1. trigonal Zn3S2Se (10-10) [P31m, #157], 5.8 Å film: r2SCAN ionization energy 6.41 eV
2. tetragonal RbNaO (100) [P4/nmm, #129], 8.1 Å film: WC ionization energy 2.02 eV
3. GeAs2, sheet: PBEsol ionization energy 5.03 eV
4. rhombohedral InGaZnO4 (11-20) [R3m, #160], 5.0 Å film: r2SCAN (remark: doubtful: the cells may differ in a second way, such as a distortion that only some of them made, so their differences needn't come from the stated change) ionization energy 5.96 eV